rearranged, initially bare monoclinic ZrO2(001) surface at an adsorbed HF coverage of 2.8 nm⁻², removal of one surface atom as H2O(g), A = 1.07 nm² per surface cell by r2SCAN+rVV10 (remark: not checked against measurements; a rebuilt layer, which a real surface needn't reach; an upper bound) => lowest removal energy found among the sites, with any ligands supplied by the surface 2.10 eV
rhombohedral TiBaO3, W dopant on a Ti site, optimal growth conditions for doping, W at 0 eV and Ti at -3.44 eV on a chemical-potential scale where the pure elements are 0 by r2SCAN with HSE06 band edges (remark: not checked against measurements) => formation energy at the VBM for charge state +2 -6.20 eV, formation energy (EF = Eg/2) -2.24 eV
Be-doped antipolar orthorhombic Pbca HfO2 with 3.12% Be on the cation sites and 1.56% charge-compensating O vacancies on the O sites, 0% biaxial strain relative to the polar phase's (111) plane, lowest-energy orientation for this phase, one Hf31BeO63 SQS cell by GGA-PBEsol (remark: not checked against measurements) => calculated band gap (counting any defect levels) 3.73 eV
β-Si3N4, Ag dopant on a Si site, charge -2, spin 1/2, about Cs symmetry, nucleus: Si with 4 N at 1.66 to 1.75 Å, 3.13 Å from the atom with the most spin by r2SCAN on HSE06 geometries => integrated spin magnetization in the atom's Voronoi volume 0.003 electrons
NiSi2 (space group Fm-3m), Li impurity, chemical-potential range limited by precipitation of the pure elements or by vacancies forming spontaneously, without other compounds as competing phases by r²SCAN (remark: this method missed its lab check; may not be converged with the cell's size; this route is in doubt) => Ni-rich equilibrium activation enthalpy of diffusion via V_Si, with its most stable site as the zero of energy 1.68 eV, equilibrium activation energy for diffusion by the Si vacancy mechanism, relative to its most stable site (Si-rich limit) 1.85 eV
4-layer GaS slab in the AbbA/CaaC/AccA/CaaC stacking order, stacking listed bottom to top, anions in uppercase by HSE06 on r2SCAN+rVV10 geometries (remark: not checked against measurements) => valence band maximum with respect to the top-side vacuum level, at 0.03 of the Γ→K distance -6.279 eV, proportion of the valence-band-edge state localised in layer 1 from the bottom 14 %, proportion of the valence-band-edge state localised in layer 2 from the bottom 38 %, proportion of the valence-band-edge state localised in layer 3 from the bottom 36 %, proportion of the valence-band-edge state localised in layer 4 from the bottom 12 %, conduction band edge at M with respect to the vacuum level above the slab -3.741 eV
wurtzite AlN (space group P6_3mc), complex of an Al-site vacancy and a C dopant on a N site, total spin moment of 0 μB in the -2 charge state and 1 μB in the -3 charge state, with a metastable structure in the -2 charge state by HSE (remark: the pair isn't bound at some charges) => mass-weighted lattice relaxation ΔQ between the -2 and -3 charge states 1.33 amu^½ Å, maximum displacement of any atom between the q = -2 and q = -3 geometries 0.15 Å
AsH3 adsorbed on bare Pd(111), coverage 0.95 per nm², intact by RPBE (remark: at best metastable, as a reacted form is lower in r2SCAN+rVV10) => minimum As-Pd distance between adsorbate As and surface Pd 2.63 Å
La2O3 (amorphous), reaction La-O + H2 → La-H + H-O of one molecule with one La-O bond, one reaction site selected for a low transition state, bond length 2.44 Å, 6 O on the attacked La, 4 La on the leaving O, angles to that bond at O of 90°, 119° and 137° by PBE0-D3(BJ) on r2SCAN+rVV10 geometries (remark: barely checked against measurements; a learned potential made the glass; probably about 0.2 eV too low, to judge by coupled cluster on molecules; the search is unsure in glasses with a metal; the attacked bond doesn't fully break) => saddle-point energy (isolated molecule + pristine glass taken as zero) 0.05 eV, ETS − E(lowest state of the molecule beside the bond) 0.11 eV
hydroxylated α-cristobalite SiO2(101) (single silanols, 4.9 OH/nm²), band of the rock of CH3 bonded to O (2 modes per cell) at the reacting site after the step O-H* + SiMe3(OMe) → O-SiMe2(OMe)* + CH4, A_cell = 1.6 nm² by GGA-PBEsol (remark: not checked against measurements; the product may have lower forms; rough, from few k-points) => infrared band strength per cell, summed over the two in-plane axes 30 km/mol
wurtzite GaN (space group P63mc), As on N's site next to Be on Ga's site, charge +1, Cs symmetry, local vibrational mode: the 2nd highest of 7 by r²SCAN (remark: the structure may be metastable in r2SCAN; the structure changed as it relaxed; may lie within the host's longitudinal optical band) => ω_harm 750 cm-1
rutile GeO2 (P42/mnm) with W on 2.08% of the Ge sites (7.5×10²⁰ cm⁻³), periodic array of neutral dopants, at the undoped r2SCAN lattice, site symmetry mmm, no spin-orbit coupling by TASK on r2SCAN geometries (remark: not checked against measurements; another form is close in energy, and other methods may prefer it) => doping-induced valence band edge shift (aligned at the host cores) -0.011 eV, VBM spectral weight 100 %, percentage contribution of tungsten to the valence band maximum (VBM) 0.0 %, valence band edge spin splitting (minority minus majority) 0.002 eV, doping-induced conduction band edge shift (aligned at the host cores) 0.089 eV, conduction-band-edge spectral weight after doping 97 %
amorphous oxide of In and Ga in the atomic ratio 1:5, H atom (neighbours Ga at 1.62 Å (which has 3 O), In at 2.02 Å (4 O); nearest O at 2.61 and 2.65 Å) at interstitial H (charge -1; as H on metal; nearest metals Ga at 1.6 Å, In at 2.0 Å, In at 3.3 Å, Ga at 3.4 Å and Ga at 3.5 Å) by LAK on r2SCAN geometries (remark: such values missed their lab check, which had only other elements; a learned potential made the glass; usually not the lowest form at this charge) => ²H quadrupole coupling constant C_Q 0.075 MHz, EFG asymmetry parameter η 0.29
isolated Co adatom on Mo(110) whose top layer contains Zr at a fraction of 1/4 by transition-state theory on r2SCAN+rVV10 (remark: not checked against measurements; functionals disagree on its spin; the added element's arrangement is assumed) => rate constant k_hop(25 °C) per path, easiest direction 7.6e-05 s⁻¹, rate constant k_hop(100 °C) per path, easiest direction 0.17 s⁻¹, rate constant k_hop(250 °C) per path, easiest direction 1200 s⁻¹, rate constant k_hop(400 °C) per path, easiest direction 150000 s⁻¹
unsupported 6-cation-layer (111) slab cleaved from ferroelectric o-Hf0.5Zr0.5O2 (Pca21), P along c, Hf/Zr alternating planes, 1×2, +P face capped with 2 OH⁻ and −P face with 2 H⁺, 2×Y_Hf and 1×V_O per 91 Å² cell, dopants in the centre layers by one-shot HSE06 on r2SCAN+rVV10 orbitals and geometries (remark: not checked against measurements; sensitive to the arrangement of H; the k-mesh can miss a band edge) => IE (positive polar face) 7.32 eV, ionisation energy at the polarisation's negative face 6.60 eV, EA (positive polar face) 2.58 eV, EA (negative polar face) 1.87 eV, calculated band gap (counting any surface states) 4.74 eV
4H-SiC (space group P6_3mc), complex of a Ti dopant on a Si site and an O dopant on a C site, 4H polytype, charge +1, spin 1/2, on the hexagonal site of C and the quasi-cubic site of Si, about Cs symmetry, nucleus: Ti with 3 C at 2.00 to 2.14 Å and 1 O at 2.13 Å, part of the defect and with the most spin by HSE (remark: transition-metal guests' couplings missed their lab check; the orbital term is left out, and may be large) => dipolar hyperfine constant T for ⁴⁷Ti (A∥ = a_iso + 2T) 13.8 MHz
a single Mg adatom at a B step (with a triangular microfacet) of Rh(111) by r2SCAN+rVV10 (remark: this method missed its lab check on barriers; the slab's magnetism may be an artefact) => terrace migration energy for hopping, upper terrace 0.093 eV, Ed for hopping along the lower side of the step edge 0.243 eV, step-down diffusion barrier via the hopping mechanism, relative to the upper-edge site 0.620 eV, EES (hopping), descent saddle relative to terrace saddle 0.610 eV, energy barrier for an adatom at the upper step edge to descend by exchange with a step-edge atom 0.672 eV, ΔEES for the exchange mechanism, ETS(descent) − ETS(terrace) 0.662 eV
bare amorphous HfO2, ligand transfer O* + CF4 → O-CF3* + F*, which hands F to a top Hf atom (originally bonded to 5 O), 1.19 nm² cell by rev-vdW-DF2//r2SCAN+rVV10 (remark: not checked against measurements; a lower path may exist; one patch of a glass that a learned potential made) => energy barrier from the adsorbed state 1.51 eV, energy of the transition state relative to the isolated reactants 1.21 eV, reverse reaction barrier 3.07 eV, max_(i<j) (Ej − Ei) along the reaction path 1.51 eV
Ga dangling bond back-bonded to three As atoms near the HfO2/GaAs(110) interface, 1.0 Å into the GaAs from interface 1, the upper (110) face of GaAs against HfO2, total charge +1, reaction: Ga-H → bare Ga + H in a nearby bond by r²SCAN (remark: one path at one site in one model; the bonds that change differ from those named; only H's modes are counted, with one too many at the saddle; not checked against measurements) => ΔE_ZPE‡ (forward, H) -0.008 eV, ΔE_ZPE‡ (forward, D) -0.005 eV, ZPE correction to the reverse activation energy (H) -0.026 eV, ZPE correction to the reverse activation energy (D) -0.019 eV, zero-point energy of the products minus that of the reactants, with hydrogen 0.019 eV, change in reaction energy due to zero-point energy, deuterated 0.013 eV
amorphous oxide of Ga and Zn in the atomic ratio 5:1, Ga atom (bonded to 4 O; 2.74 Å from the defect) at an O vacancy (charge +2; the missing O was bonded to 3 Ga; nearest metals Ga at 2.1 Å, Ga at 2.6 Å, Ga at 2.7 Å, Ga at 2.9 Å and Ga at 3.8 Å) by HSE06 on r2SCAN geometries (remark: such values missed their lab check; a learned potential made the glass; includes a lasting rearrangement of the glass) => ⁷¹Ga quadrupolar coupling constant C_Q 9.1 MHz
rocksalt-structured GaN with 12.5% of its cation sites taken by Li and 12.5% by Ta, zero external stress, random alloy modelled by one Ga36Li6Ta6N48 SQS by HSE06 on r2SCAN+rVV10 geometries (remark: the same calculation in r2SCAN+rVV10 missed its lab check) => relative energy (wurtzite phase = 0) 422.0 meV per formula unit
elementary step Si3H8(ads) → SiH3SiH2SiH2(ads) + H(ads) on CO-precovered (5.7 nm⁻²) δ-Ni2Si(100) with Ni termination, indexed in the b < a < c setting, lateral cell area: 1.05 nm² by r2SCAN+rVV10//rev-vdW-DF2 (remark: the same calculation in rev-vdW-DF2 missed its lab check on clean surfaces' barriers; the layer rearranges into a higher form than its reference, and a lower one may exist) => Ea,rev (from separately adsorbed products) 0.50 eV, Ea,app (from the gas-phase reactant) -1.64 eV, change in transition-state energy from the clean surface, with both energies relative to the gas 2.29 eV
Cl interface diffusion at the Cu(111) ∥ Ru(0001) CSL interface, surface cell ratio 13:12, misorientation 16.1°, Ru strain ε1 = -2.7%, ε2 = -2.7% by GGA-PBEsol (remark: the same calculation in r2SCAN missed its lab check; an idealized interface) => Q along [-101] (formation + migration) 1.61 eV, Q along [1-21] (formation + migration) 1.61 eV, change in diffusion activation energy from bulk to boundary (direction of lowest activation energy) 0.02 eV, minimum Qgb plus segregation energy, relative to lattice diffusion -0.44 eV
O_i near the a-Al2O3/a-InGa3Zn2O8 interface, 1.9 Å into the amorphous InGa3Zn2O8 from interface 1, bonded to 2 Ga + 1 Zn at charge +1, bonded to 1 Ga + 1 In + 1 Zn at charge -2 by HISS (remark: one site in one model; includes a wider rearrangement of the stack; the defect moves or rebonds away from this site; not converged with the cell's size; the same calculation in HSE06 missed its lab check) => thermodynamic transition level ε(0/-2) relative to the valence band maximum of amorphous InGa3Zn2O8 2.25 eV
hydroxylated bixbyite In2O3(111) with 3.4 bridging OH/nm², reaction O-H* + InMe2Cl → O-InMeCl* + CH4 (first ligand exchange), lateral cell area of 1.78 nm² by r2SCAN+rVV10 (remark: not checked against measurements) => adsorption energy of the reactant before it reacts (negative values mean binding) -2.19 eV, reaction energy from separated reactants to separated products -2.19 eV, E(adsorbed products) − E(separated reactants), before desorption -2.31 eV, desorption energy of the volatile product 0.12 eV
the aqueous oxidation of the Si-H bond of Si-H on the dimer of a nine-atom cage cut from Si(100) and capped with H (a cluster model of silicon) by peracetic acid with HF, 3 further explicit waters, etchant at 1 mol/L, its parts already together, one-step oxidation by ωB97M-V/SMD//B3LYP-D4 (remark: this method missed its lab check) => Gibbs free energy barrier at 25 °C (largest rise from the reactants or any preceding minimum) 133.4 kJ mol⁻¹, log₁₀(k_TST/s⁻¹) per bond (25 °C, [preassociated etchant] = 1 M) -10.6
cubic Y2O3 (space group Ia-3), complex of a Zr dopant on an Y site and a F dopant on an O site, charge state +1, total spin 1/2, Y site with CN = 6 (avg. Y–O 2.28 Å), point group ≈ C1 by PBEsol on HSE06 geometries => integrated spin density summed over all F sites 0.02 electrons, integrated spin density summed over all O sites 0.34 electrons, integrated spin density summed over all Y sites 0.23 electrons, integrated spin density summed over all Zr sites 0.41 electrons
Ni (space group Fm-3m), kink in a close-packed, triangular-microfaceted step of type B bounding the (111) terrace, non-reconstructed (13 15 7) vicinal model, 8.6 Å between kinks, 7.1 Å terraces by r2SCAN+rVV10 on rescaled PBEsol geometries (remark: this method missed its lab check) => kink creation energy 257 meV, inverse linear density of thermal kinks estimated at 25 °C with no kink–kink interaction 2700 nm, inverse linear density of thermal kinks estimated at 200 °C with no kink–kink interaction 68 nm, inverse linear density of thermal kinks estimated at 400 °C with no kink–kink interaction 11 nm
clean Al(111), ordered monolayer of the sulfonic acid C6H6O3S (R-SO3H → RSO3* + ½ H2, R = phenyl), 3.63 molecules per square nanometre, with 1 in the computational cell by r2SCAN+rVV10 on rev-vdW-DF2 geometries (remark: not checked against measurements; a thicker slab binds a little more weakly) => SAM formation energy per molecule vs the unfunctionalized surface and gas-phase precursor (negative if exothermic) -2.25 eV
missing O atom near the interface of amorphous HfO2 with amorphous Al2O3, 4.1 Å from interface 1 in a-HfO2, coordinated by 3 Hf by r²SCAN (remark: one site in one model; the same calculation in HSE06 missed its lab check) => thermodynamic transition level ε(+1/0) relative to the valence band maximum of amorphous HfO2 2.79 eV
reaction Ru(C6H6)(chd)* → Ru(cyclo[CCHCHCHCHCH])(chd)* + H* on Al-terminated RuAl(100) precovered with 6.2 CH3 per nm², 1.61 nm² cell, chd: 1,3-cyclohexadiene by optB88-vdW//rev-vdW-DF2 (remark: the same calculation in rev-vdW-DF2 missed its lab check on clean surfaces' barriers; the barrier may be too high, as the path starts above the reactants' lowest state; it binds differently on the clean surface) => change in transition-state energy from the clean surface, with both energies relative to the gas 1.38 eV
amorphous In-Ga-Zn oxide (In:Ga:Zn = 2:1:3), O atom (bonded to 2 In and 2 Zn; 2.61 Å from the defect) at an O vacancy holding two H (charge 0; as two H on metals; the missing O was bonded to 3 In and 1 Zn; nearest metals In at 2.0 Å, In at 2.1 Å, Zn at 2.5 Å, In at 2.6 Å and Zn at 3.2 Å) by LAK on r2SCAN geometries (remark: such values missed their lab check; a learned potential made the glass; the sign means little, as η is near 1) => ¹⁷O QCC (C_Q) 2.80 MHz